Computed values

[PBEsol] Al2BN3 (space group P3m1): volume = 9.0 Å³/atom